Computed values

Crystal & Symmetry & Theory & Result \\
\hline
AlTi$_2$InSb$_4$ & R3m & DFT (r2SCAN) & total magnetic moment per atom 0.27 μB per atom \\
W$_4$Ta$_5$ & P$\bar{3}$m1 & DFT-PBEsol & theoretical band gap 0.00 eV \\